Simulation summary

HSE06 hybrid DFT predicts that C on Ga's site with added H near the interface of Al2O3 on GaN(0001) (3.3 Å deep in GaN, interface 1, Ga-face (0001) GaN/Al$_2$O$_3$) (remark: one site in one model; the passivant doesn't stay bonded at the defect) has a M$_{tot}$ (spin) for charge state +1 of 1 μB and a peak single-atom spin from Hirshfeld population analysis, on C, in the +1 charge state of 0.47 μB.